Relaxed structures from a DFT study of N on O's site in Al2O3 (R-3c)

They can include metastable forms and reference structures, such as a clean host or a free molecule. Learned potentials proposed many of the starting structures, and made any amorphous part.

A periodic cell (Al76NO113, charge -1), relaxed in HSE06:
190
Lattice="4.7596 10.9917 -4.3321 7.1393 -9.6178 -4.3321 -11.8989 -1.374 -4.3321" pbc="T T T"
Al 0.005 -0.006 -11.067
Al -0.01 -2.758 -10.586
Al -2.381 1.375 -10.587
Al 2.381 1.378 -10.59
O -0.867 -4.15 -9.754
O 6.213 -0.003 -9.752
O -0.727 1.268 -9.75
O -3.112 -5.446 -9.741
N -3.094 -2.884 -9.747
O 1.657 -2.86 -9.748
O 4.029 -1.261 -9.749
O -0.698 -1.248 -9.747
O -3.311 0.027 -9.744
O 1.468 0.008 -9.745
O 4.032 1.264 -9.749
O -3.11 2.865 -9.748
O 1.653 2.861 -9.747
O -0.924 4.122 -9.745
O -3.111 5.385 -9.747
Al -2.395 -1.408 -8.952
Al -4.746 -5.492 -8.908
Al -0.001 -5.498 -8.904
Al 2.38 -1.372 -8.906
Al 7.138 -1.381 -8.887
Al -4.764 2.749 -8.904
Al 0.001 2.747 -8.907
Al 4.759 2.748 -8.905
Al -2.38 6.869 -8.905
Al -2.396 -4.073 -8.455
Al -4.76 -8.245 -8.424
Al 2.381 -4.122 -8.422
Al -4.755 -0.004 -8.424
Al -0.007 -0.006 -8.425
Al 4.765 -0.002 -8.421
Al 9.517 -0.008 -8.414
Al -2.381 4.121 -8.425
Al 2.379 4.124 -8.428
Al -4.758 8.244 -8.424
O -3.836 -9.621 -7.582
O -6.413 -8.358 -7.581
O -1.651 -8.354 -7.583
O -4.037 -6.772 -7.572
O 0.729 -6.761 -7.581
O -6.226 -5.504 -7.579
O -1.457 -5.485 -7.582
O 3.302 -5.5 -7.581
O -4.044 -4.261 -7.55
O 0.742 -4.236 -7.568
O 5.483 -4.24 -7.585
O 7.851 -2.654 -7.625
O -6.41 -2.637 -7.583
O 3.113 -2.635 -7.581
O 0.931 -1.372 -7.577
O 5.678 -1.371 -7.579
O 10.471 -1.376 -7.612
O -6.413 -0.109 -7.579
O -1.65 -0.106 -7.584
O 3.112 -0.109 -7.58
O 7.854 -0.094 -7.613
O -4.034 1.491 -7.579
O 0.728 1.485 -7.582
O 5.485 1.492 -7.584
O 10.248 1.484 -7.58
O -1.458 2.747 -7.582
O -6.219 2.752 -7.578
O 3.3 2.75 -7.582
O 8.06 2.751 -7.584
O -4.029 4.011 -7.581
O 0.726 4.009 -7.584
O 5.486 4.013 -7.583
O -6.396 5.607 -7.59
O -1.653 5.605 -7.585
O 3.108 5.607 -7.582
O -3.835 6.87 -7.582
O 0.922 6.87 -7.584
O -6.399 8.135 -7.583
O -1.653 8.132 -7.583
O -4.027 9.731 -7.583
O -1.626 -2.63 -7.538
O -3.845 -1.353 -7.549
Al -7.14 -6.871 -6.739
Al -2.38 -6.858 -6.749
Al 2.379 -6.871 -6.738
Al -4.751 -2.75 -6.749
Al 0.006 -2.748 -6.732
Al 4.77 -2.744 -6.739
Al 9.485 -2.709 -6.707
Al -7.139 1.374 -6.738
Al -2.379 1.368 -6.742
Al 2.379 1.375 -6.74
Al 7.14 1.368 -6.738
Al -4.76 5.496 -6.736
Al -0.002 5.498 -6.742
Al 4.758 5.498 -6.735
Al -2.378 9.617 -6.737
Al 2.38 -9.622 -6.256
Al -4.761 -5.495 -6.259
Al -0.005 -5.492 -6.262
Al 4.759 -5.496 -6.256
Al -7.134 -1.375 -6.26
Al -2.372 -1.377 -6.276
Al 2.383 -1.374 -6.259
Al -9.516 2.749 -6.259
Al -4.757 2.747 -6.257
Al 0 2.748 -6.26
Al 4.76 2.75 -6.257
Al -2.38 6.871 -6.259
Al 2.378 6.87 -6.256
Al 7.138 6.869 -6.257
Al 7.177 -1.378 -6.211
O 4.034 -9.727 -5.421
O 1.651 -8.134 -5.416
O 6.41 -8.135 -5.414
O -0.922 -6.87 -5.417
O 3.836 -6.871 -5.415
O -3.108 -5.611 -5.409
O 1.649 -5.612 -5.413
O 6.408 -5.613 -5.414
O -5.493 -4.011 -5.41
O -0.721 -4.013 -5.401
O 4.019 -4.016 -5.417
O 6.19 -2.767 -5.416
O -8.061 -2.748 -5.417
O -3.303 -2.748 -5.41
O 1.46 -2.746 -5.411
O -10.245 -1.486 -5.417
O -5.492 -1.487 -5.409
O -0.723 -1.481 -5.403
O 4.026 -1.484 -5.412
O -7.867 0.107 -5.414
O -3.101 0.113 -5.41
O 1.652 0.113 -5.415
O 6.392 0.133 -5.418
O -10.442 1.362 -5.421
O -5.677 1.37 -5.415
O -0.919 1.376 -5.414
O 3.833 1.377 -5.415
O -7.861 2.624 -5.415
O -3.106 2.635 -5.415
O 1.651 2.637 -5.418
O 6.404 2.647 -5.415
O -5.477 4.228 -5.41
O -0.732 4.231 -5.42
O 4.029 4.234 -5.414
O -3.3 5.495 -5.416
O 1.455 5.489 -5.43
O 6.216 5.496 -5.416
O -0.735 6.756 -5.428
O 4.033 6.756 -5.422
O 1.651 8.357 -5.421
O 6.412 8.357 -5.418
O 3.84 9.622 -5.421
Al 4.758 -8.248 -4.571
Al -2.379 -4.12 -4.575
Al 2.377 -4.124 -4.573
Al -9.519 -0.001 -4.574
Al -4.755 -0.003 -4.574
Al 0.001 0.001 -4.572
Al 4.76 0.002 -4.576
Al -2.381 4.121 -4.572
Al 2.377 4.128 -4.569
Al 4.759 8.246 -4.571
Al 2.378 -6.871 -4.092
Al 4.763 -2.754 -4.096
Al -4.76 -2.748 -4.097
Al -0.001 -2.745 -4.09
Al -7.138 1.373 -4.094
Al -2.379 1.371 -4.094
Al 2.38 1.376 -4.093
Al -0.003 5.491 -4.098
Al 4.749 5.502 -4.082
O 0.729 1.26 -3.25
O 0.917 4.11 -3.262
O 3.106 -5.386 -3.248
O 0.924 -4.12 -3.247
O -1.651 -2.859 -3.247
O 3.11 -2.861 -3.249
O -4.031 -1.262 -3.249
O 0.733 -1.262 -3.247
O -6.216 0 -3.249
O -1.455 0.001 -3.248
O 3.302 0.001 -3.25
O -4.031 1.262 -3.249
O -1.652 2.856 -3.249
O 3.11 2.858 -3.25
O 3.099 5.389 -3.249
Al -2.379 -1.374 -2.402
Al 2.382 -1.375 -2.407
Al 0.001 2.748 -2.406
Al 0.001 0 -1.925

A periodic cell (Al76NO113, charge +1), relaxed in HSE06:
190
Lattice="4.7596 10.9917 -4.3321 7.1393 -9.6178 -4.3321 -11.8989 -1.374 -4.3321" pbc="T T T"
Al 0.023 0.003 -11.081
Al 0.026 -2.763 -10.616
Al -2.386 1.365 -10.569
Al 2.394 1.371 -10.594
O 1.661 -2.852 -9.762
O -0.67 -1.269 -9.765
O 4.05 -1.261 -9.772
O 1.467 0.004 -9.752
O 6.228 0.002 -9.757
O 4.048 1.262 -9.761
O -3.118 -5.366 -9.749
O -0.938 -4.097 -9.74
O -3.14 -2.819 -9.695
O -3.325 -0.043 -9.663
O -0.737 1.239 -9.726
O 1.651 2.846 -9.747
O -3.114 2.85 -9.738
O -0.929 4.092 -9.74
O -3.104 5.381 -9.748
Al -2.256 -1.375 -9
Al -4.776 -5.508 -8.916
Al -0.009 -5.484 -8.907
Al 2.39 -1.372 -8.923
Al 7.142 -1.368 -8.904
Al 0.001 2.732 -8.894
Al 4.763 2.747 -8.911
Al -4.765 2.768 -8.903
Al -2.377 6.876 -8.909
Al -4.76 -8.254 -8.423
Al -2.398 -4.127 -8.425
Al 2.369 -4.119 -8.428
Al 0.008 0.005 -8.415
Al 4.759 0.003 -8.438
Al 9.52 0.001 -8.416
Al -4.862 0.062 -8.404
Al -2.376 4.122 -8.418
Al 2.378 4.105 -8.424
Al -4.745 8.258 -8.437
O -6.517 -0.057 -7.653
O -1.599 8.176 -7.66
O -3.829 -9.618 -7.582
O -6.41 -8.368 -7.57
O -1.642 -8.356 -7.587
O -4.029 -6.772 -7.579
O 0.724 -6.749 -7.582
O -6.22 -5.512 -7.584
O -1.468 -5.487 -7.583
O 3.297 -5.49 -7.581
O -4.043 -4.264 -7.591
O 0.706 -4.217 -7.59
O 5.483 -4.228 -7.586
O -6.463 -2.677 -7.622
O -1.763 -2.591 -7.575
O 3.097 -2.633 -7.598
O 7.869 -2.625 -7.57
O 0.894 -1.378 -7.583
O 5.681 -1.365 -7.582
O 10.442 -1.368 -7.567
O -1.741 -0.159 -7.583
O 3.099 -0.118 -7.603
O 7.867 -0.109 -7.562
O -4.052 1.49 -7.566
O 0.719 1.478 -7.578
O 5.488 1.477 -7.576
O -1.463 2.74 -7.576
O 3.302 2.74 -7.591
O 8.065 2.733 -7.554
O -6.221 2.767 -7.587
O -4.03 4.02 -7.582
O 0.727 4.001 -7.579
O 5.489 4.002 -7.583
O -6.402 5.615 -7.587
O -1.645 5.616 -7.578
O 3.116 5.594 -7.582
O -3.813 6.888 -7.591
O 0.942 6.85 -7.562
O -6.397 8.134 -7.595
O -4.016 9.736 -7.591
O 10.244 1.475 -7.549
O -4.328 -1.245 -6.986
Al 4.748 -2.746 -6.756
Al -2.358 9.621 -6.763
Al -7.151 -6.882 -6.739
Al -2.368 -6.88 -6.74
Al 2.376 -6.861 -6.732
Al -4.895 -2.962 -6.72
Al -0.027 -2.743 -6.729
Al 9.521 -2.749 -6.747
Al -7.163 1.412 -6.743
Al -2.391 1.379 -6.724
Al 2.377 1.367 -6.747
Al 7.126 1.366 -6.73
Al -4.745 5.51 -6.744
Al 0.006 5.489 -6.731
Al 4.764 5.491 -6.741
Al -4.751 -5.579 -6.252
Al -0.001 -5.497 -6.263
Al 4.754 -5.499 -6.258
Al 2.36 -1.38 -6.272
Al 7.125 -1.374 -6.254
Al -7.168 -1.331 -6.344
Al -9.533 2.757 -6.26
Al -4.763 2.775 -6.254
Al 4.747 2.75 -6.266
Al -2.368 6.864 -6.26
Al 7.143 6.869 -6.263
Al 2.398 -9.618 -6.25
Al -2.405 -1.387 -6.157
Al -0.002 2.752 -6.25
Al 2.385 6.87 -6.244
N -5.3 -1.333 -5.711
O 4.04 -9.728 -5.4
O 1.655 -8.138 -5.415
O 6.414 -8.134 -5.404
O -0.921 -6.874 -5.421
O 3.836 -6.872 -5.403
O -3.107 -5.632 -5.412
O 1.646 -5.612 -5.418
O 6.405 -5.613 -5.413
O -5.485 -4.07 -5.408
O -0.729 -4.011 -5.425
O 4.018 -4.016 -5.422
O -3.268 -2.816 -5.377
O 6.207 -2.756 -5.423
O -8.03 -2.726 -5.438
O 1.445 -2.75 -5.42
O -10.235 -1.481 -5.421
O -0.736 -1.489 -5.405
O 4.011 -1.496 -5.445
O -7.866 0.126 -5.431
O 1.642 0.11 -5.426
O 6.411 0.107 -5.371
O -3.056 0.152 -5.362
O -10.444 1.38 -5.414
O -5.687 1.425 -5.413
O -0.91 1.378 -5.416
O 3.818 1.369 -5.444
O 1.649 2.64 -5.418
O 6.407 2.643 -5.418
O -7.882 2.654 -5.419
O -3.108 2.65 -5.413
O -0.729 4.241 -5.413
O 4.029 4.235 -5.418
O -5.496 4.255 -5.416
O -3.301 5.502 -5.422
O 1.458 5.499 -5.406
O 6.216 5.502 -5.42
O -0.725 6.769 -5.419
O 4.036 6.762 -5.41
O 1.658 8.359 -5.403
O 6.428 8.361 -5.42
O 3.845 9.623 -5.406
Al 4.764 -8.243 -4.56
Al -2.351 -4.165 -4.556
Al 2.364 -4.129 -4.578
Al -9.511 0.007 -4.58
Al 0.006 0.003 -4.566
Al 4.72 -0.014 -4.615
Al -4.722 0.087 -4.555
Al -2.382 4.132 -4.574
Al 2.377 4.125 -4.573
Al 4.773 8.252 -4.584
Al 2.382 -6.879 -4.085
Al -4.659 -2.758 -4.081
Al 4.729 -2.778 -4.12
Al 0.004 -2.748 -4.081
Al -7.135 1.384 -4.104
Al -2.352 1.39 -4.075
Al 2.369 1.387 -4.103
Al -0.001 5.501 -4.086
Al 4.756 5.505 -4.098
O 0.919 -4.127 -3.252
O 3.096 -2.871 -3.259
O -6.194 -0.007 -3.291
O 3.279 -0.004 -3.277
O 3.089 2.876 -3.254
O 3.104 -5.392 -3.248
O -1.638 -2.867 -3.232
O -4.004 -1.252 -3.246
O 0.73 -1.261 -3.249
O -1.442 0.006 -3.234
O -4.017 1.279 -3.234
O 0.73 1.268 -3.248
O -1.647 2.87 -3.243
O 0.916 4.133 -3.243
O 3.108 5.393 -3.249
Al -2.358 -1.372 -2.394
Al 2.381 -1.379 -2.417
Al 0.003 2.752 -2.403
Al 0.009 0.006 -1.922

A periodic cell (Al76NO113, charge +4, net moment 1 μB), relaxed in HSE06:
190
Lattice="4.7596 10.9917 -4.3321 7.1393 -9.6178 -4.3321 -11.8989 -1.374 -4.3321" pbc="T T T"
Al 0.021 0.002 -11.091
Al 0.031 -2.766 -10.622
Al -2.354 1.386 -10.61
Al 2.382 1.376 -10.582
O -3.118 -5.361 -9.754
O 1.66 -2.857 -9.762
O -0.654 -1.269 -9.772
O 4.045 -1.26 -9.763
O -3.267 -0.046 -9.756
O 1.472 0.005 -9.75
O 6.222 -0.002 -9.761
O 4.045 1.264 -9.769
O -0.941 -4.092 -9.737
O -3.146 -2.809 -9.689
O -0.729 1.242 -9.733
O -3.109 2.85 -9.749
O 1.649 2.86 -9.743
O -0.931 4.103 -9.729
O -3.11 5.375 -9.742
Al -2.226 -1.389 -9.022
Al -4.768 -5.514 -8.924
Al -0.001 -5.464 -8.888
Al 2.385 -1.378 -8.927
Al 7.141 -1.381 -8.909
Al 0.003 2.734 -8.892
Al -4.753 2.811 -8.91
Al 4.752 2.755 -8.916
Al -2.403 6.84 -8.874
Al -4.682 0.153 -8.664
Al -4.762 -8.251 -8.422
Al -2.38 -4.135 -8.441
Al 2.374 -4.119 -8.425
Al 0.021 0.011 -8.429
Al 4.749 -0.008 -8.44
Al 9.531 0 -8.434
Al -2.369 4.116 -8.415
Al 2.376 4.105 -8.412
Al -4.771 8.241 -8.412
O -3.829 -9.62 -7.587
O -6.409 -8.356 -7.576
O -1.647 -8.361 -7.583
O -4.031 -6.772 -7.577
O 0.728 -6.737 -7.559
O -6.212 -5.491 -7.554
O -1.467 -5.486 -7.579
O 3.305 -5.485 -7.579
O -4.021 -4.287 -7.604
O 0.705 -4.216 -7.588
O 5.497 -4.228 -7.577
O -1.784 -2.585 -7.559
O 3.095 -2.633 -7.596
O 7.87 -2.628 -7.568
O 0.892 -1.375 -7.585
O 5.68 -1.365 -7.568
O 10.435 -1.371 -7.577
O -1.754 -0.162 -7.59
O 3.107 -0.117 -7.582
O 7.868 -0.118 -7.591
O -4.026 1.489 -7.607
O 0.717 1.474 -7.572
O 5.478 1.478 -7.595
O 10.252 1.484 -7.579
O -6.214 2.75 -7.572
O -1.456 2.743 -7.576
O 3.303 2.731 -7.576
O 8.069 2.745 -7.591
O -4.029 4.018 -7.579
O 0.731 3.992 -7.569
O 5.483 4.005 -7.586
O -6.408 5.609 -7.586
O -1.641 5.62 -7.578
O 3.112 5.599 -7.585
O 0.949 6.808 -7.556
O -3.822 6.879 -7.576
O -6.409 8.131 -7.602
O -1.625 8.186 -7.647
O -4.021 9.733 -7.603
O -6.455 -2.613 -7.531
O -6.157 -0.055 -7.361
O -4.348 -1.19 -7.248
Al 7.13 1.372 -6.869
Al -4.823 -3.016 -6.755
Al 4.747 -2.762 -6.763
Al 9.528 -2.754 -6.758
Al 2.37 1.362 -6.754
Al -7.159 -6.88 -6.734
Al -2.375 -6.873 -6.736
Al 2.383 -6.83 -6.713
Al -0.017 -2.748 -6.743
Al -2.381 1.395 -6.741
Al -4.756 5.51 -6.737
Al -0.003 5.453 -6.705
Al 4.758 5.494 -6.748
Al -2.38 9.625 -6.747
Al -7.18 1.523 -6.629
N -5.338 -0.695 -6.486
Al -4.76 -5.599 -6.252
Al -0.013 -5.492 -6.251
Al 4.763 -5.498 -6.252
Al -7.457 -1.446 -6.306
Al 2.343 -1.393 -6.287
Al 7.135 -1.38 -6.266
Al -9.553 2.764 -6.251
Al -4.741 2.801 -6.255
Al 4.747 2.766 -6.279
Al 7.137 6.854 -6.261
Al 2.382 -9.609 -6.201
Al -2.33 -1.354 -6.154
Al 0.007 2.742 -6.247
Al -2.383 6.854 -6.232
Al 2.387 6.853 -6.236
O 4.033 -9.736 -5.42
O 1.645 -8.13 -5.416
O 6.414 -8.129 -5.415
O -0.937 -6.866 -5.415
O 3.833 -6.859 -5.403
O -3.13 -5.6 -5.413
O 1.637 -5.603 -5.411
O 6.413 -5.61 -5.411
O -5.514 -3.966 -5.393
O -0.769 -3.992 -5.439
O 4.026 -4.022 -5.41
O -8.084 -2.789 -5.401
O 1.435 -2.755 -5.424
O -3.454 -2.68 -5.43
O 6.205 -2.729 -5.383
O -10.226 -1.491 -5.446
O -0.719 -1.482 -5.406
O 4 -1.543 -5.442
O -7.834 0.087 -5.445
O -3.117 0.127 -5.393
O 1.668 0.112 -5.423
O 6.406 0.139 -5.378
O -10.434 1.373 -5.413
O -0.921 1.36 -5.423
O 3.897 1.375 -5.372
O -5.68 1.463 -5.36
O -3.102 2.636 -5.414
O 1.673 2.628 -5.411
O -7.898 2.655 -5.374
O 6.418 2.674 -5.448
O -0.723 4.227 -5.405
O 4.035 4.235 -5.414
O -5.499 4.253 -5.413
O -3.302 5.491 -5.415
O 1.458 5.491 -5.396
O 6.208 5.505 -5.415
O -0.726 6.762 -5.422
O 4.027 6.76 -5.417
O 6.403 8.345 -5.425
O 1.642 8.359 -5.44
O 3.835 9.615 -5.427
Al 4.709 -0.104 -4.727
Al 4.764 -8.236 -4.584
Al -2.371 -4.16 -4.557
Al 2.359 -4.127 -4.582
Al -9.532 0.002 -4.56
Al 0.022 0.007 -4.567
Al -2.378 4.134 -4.565
Al 2.391 4.127 -4.572
Al 4.755 8.243 -4.586
Al -4.683 0.216 -4.447
Al 2.376 -6.86 -4.086
Al -0.014 -2.761 -4.097
Al 4.726 -2.808 -4.105
Al -2.318 1.412 -4.073
Al 2.37 1.402 -4.109
Al 0.009 5.491 -4.075
Al 4.755 5.505 -4.1
Al -7.145 1.411 -4.028
Al -4.69 -2.847 -3.928
O 0.909 -4.122 -3.257
O -1.688 -2.859 -3.285
O 3.094 -2.863 -3.254
O 0.7 -1.268 -3.264
O -4.063 -1.244 -3.312
O -6.19 -0.002 -3.309
O -1.456 0.005 -3.251
O 3.295 -0.01 -3.314
O 0.735 1.261 -3.253
O 3.099 -5.381 -3.243
O -3.982 1.306 -3.198
O 3.148 2.846 -3.233
O -1.633 2.878 -3.243
O 0.94 4.115 -3.241
O 3.118 5.376 -3.238
Al -2.37 -1.369 -2.411
Al 2.281 -1.445 -2.422
Al 0.009 2.748 -2.401
Al -0.008 0.011 -1.922

A periodic cell (Al76NO113, charge +3), relaxed in HSE06:
190
Lattice="4.7596 10.9917 -4.3321 7.1393 -9.6178 -4.3321 -11.8989 -1.374 -4.3321" pbc="T T T"
Al 0.019 0.005 -11.092
Al 0.026 -2.762 -10.625
Al -2.367 1.381 -10.6
Al 2.383 1.379 -10.588
O -3.121 -5.361 -9.756
O 1.659 -2.847 -9.768
O -0.661 -1.267 -9.776
O 4.046 -1.257 -9.768
O 1.469 0.009 -9.753
O 6.224 0.003 -9.771
O 4.045 1.267 -9.768
O -0.943 -4.089 -9.74
O -3.145 -2.811 -9.695
O -3.292 -0.045 -9.72
O -0.733 1.246 -9.736
O -3.112 2.851 -9.745
O 1.648 2.86 -9.744
O -0.93 4.112 -9.736
O -3.109 5.379 -9.748
Al -2.235 -1.383 -9.016
Al -4.772 -5.515 -8.927
Al -0.008 -5.464 -8.892
Al 2.386 -1.372 -8.932
Al 7.138 -1.373 -8.913
Al 0.001 2.74 -8.896
Al -4.757 2.792 -8.902
Al 4.758 2.752 -8.914
Al -2.402 6.854 -8.889
Al -4.714 0.109 -8.557
Al -4.763 -8.252 -8.424
Al -2.393 -4.13 -8.438
Al 2.369 -4.117 -8.43
Al 0.016 0.014 -8.427
Al 4.754 -0.002 -8.444
Al 9.523 -0.001 -8.438
Al -2.372 4.122 -8.419
Al 2.38 4.107 -8.414
Al -4.767 8.251 -8.424
O -3.83 -9.618 -7.588
O -6.413 -8.361 -7.577
O -1.65 -8.355 -7.579
O -4.034 -6.768 -7.581
O 0.715 -6.729 -7.555
O -6.218 -5.501 -7.568
O -1.475 -5.48 -7.578
O 3.3 -5.487 -7.584
O -4.037 -4.274 -7.602
O 0.7 -4.21 -7.59
O 5.494 -4.232 -7.586
O -6.476 -2.661 -7.609
O -1.783 -2.585 -7.565
O 3.093 -2.635 -7.606
O 7.871 -2.627 -7.574
O 0.892 -1.374 -7.588
O 5.68 -1.365 -7.577
O 10.434 -1.37 -7.58
O -1.736 -0.153 -7.598
O 3.106 -0.116 -7.591
O 7.866 -0.115 -7.582
O -4.027 1.496 -7.582
O 0.722 1.478 -7.576
O 5.484 1.475 -7.584
O 10.243 1.48 -7.575
O -1.453 2.748 -7.581
O 3.306 2.73 -7.574
O 8.062 2.739 -7.576
O -6.215 2.758 -7.576
O -4.029 4.026 -7.582
O 0.734 3.995 -7.57
O 5.49 3.998 -7.581
O -6.408 5.615 -7.591
O -1.64 5.623 -7.585
O 3.113 5.6 -7.586
O 0.947 6.808 -7.553
O -3.821 6.887 -7.587
O -6.409 8.134 -7.605
O -1.621 8.181 -7.647
O -4.023 9.734 -7.599
O -6.178 -0.096 -7.284
O -4.294 -1.243 -7.182
Al -4.859 -2.967 -6.782
Al 4.745 -2.763 -6.772
Al 9.526 -2.752 -6.757
Al 2.375 1.36 -6.751
Al 7.129 1.367 -6.812
Al -2.375 9.63 -6.757
Al -7.157 -6.882 -6.738
Al -2.38 -6.87 -6.736
Al 2.377 -6.843 -6.728
Al -0.027 -2.742 -6.741
Al -2.374 1.395 -6.737
Al -4.754 5.519 -6.743
Al -0.002 5.457 -6.709
Al 4.76 5.49 -6.747
Al -7.158 1.502 -6.627
Al 2.381 -9.609 -6.257
Al -4.762 -5.573 -6.26
Al -0.013 -5.49 -6.253
Al 4.758 -5.506 -6.259
Al -7.344 -1.432 -6.327
Al 2.341 -1.394 -6.292
Al 7.132 -1.383 -6.266
N -5.352 -0.8 -6.29
Al -9.547 2.761 -6.253
Al -4.743 2.812 -6.253
Al 4.752 2.754 -6.268
Al 7.137 6.858 -6.266
Al -2.366 -1.357 -6.167
Al 0.015 2.745 -6.249
Al -2.378 6.861 -6.243
Al 2.39 6.855 -6.24
O 3.992 -1.545 -5.462
O 4.028 -9.735 -5.431
O 1.646 -8.135 -5.426
O 6.413 -8.134 -5.414
O -0.936 -6.865 -5.411
O 3.831 -6.87 -5.409
O -3.131 -5.601 -5.414
O 1.637 -5.607 -5.413
O 6.409 -5.614 -5.416
O -5.517 -3.956 -5.411
O -0.765 -3.993 -5.437
O 4.019 -4.03 -5.42
O -8.065 -2.766 -5.421
O 1.433 -2.755 -5.427
O -3.421 -2.714 -5.401
O 6.203 -2.747 -5.411
O -10.23 -1.489 -5.44
O -0.732 -1.482 -5.411
O -7.842 0.095 -5.43
O 1.668 0.109 -5.425
O 6.405 0.125 -5.364
O -3.068 0.151 -5.389
O -10.438 1.374 -5.415
O -0.904 1.374 -5.422
O 3.896 1.362 -5.37
O 1.68 2.627 -5.411
O 6.409 2.645 -5.407
O -7.907 2.664 -5.381
O -3.098 2.65 -5.417
O -0.72 4.231 -5.409
O 4.037 4.233 -5.416
O -5.502 4.27 -5.416
O -3.301 5.499 -5.422
O 1.462 5.491 -5.397
O 6.212 5.501 -5.418
O -0.725 6.764 -5.424
O 4.031 6.76 -5.418
O 1.641 8.359 -5.438
O 6.412 8.352 -5.428
O 3.834 9.616 -5.426
O -5.7 1.526 -5.349
Al 4.71 -0.123 -4.704
Al 4.76 -8.244 -4.583
Al -2.375 -4.149 -4.566
Al 2.355 -4.13 -4.584
Al -9.52 0.004 -4.57
Al 0.019 0.007 -4.571
Al -4.709 0.197 -4.566
Al -2.378 4.135 -4.571
Al 2.395 4.125 -4.57
Al 4.759 8.247 -4.59
Al 2.378 -6.87 -4.091
Al -0.011 -2.756 -4.095
Al 4.722 -2.816 -4.121
Al -2.332 1.402 -4.079
Al 2.383 1.396 -4.101
Al 0.011 5.493 -4.08
Al 4.758 5.505 -4.1
Al -7.146 1.412 -4.038
Al -4.684 -2.845 -3.947
O 0.908 -4.125 -3.258
O -1.678 -2.861 -3.274
O 3.09 -2.869 -3.263
O 0.713 -1.266 -3.264
O -4.058 -1.248 -3.326
O -6.194 -0.004 -3.322
O 3.307 -0.008 -3.298
O 0.741 1.261 -3.252
O 3.099 -5.387 -3.247
O -1.449 0.006 -3.25
O -4.007 1.291 -3.237
O 3.153 2.848 -3.234
O -1.638 2.872 -3.245
O 0.939 4.114 -3.244
O 3.117 5.381 -3.243
Al -2.375 -1.366 -2.419
Al 2.318 -1.42 -2.424
Al 0.008 2.745 -2.404
Al -0.003 0.007 -1.925
